Computed values

Compound  Method  Remark  log₁₀ of the charge carried by compensating defects in e per cm³
Al-doped Ge (10^20.2 cm⁻³) grown at 580 °C  Ours   (r2SCAN)  an upper limit  12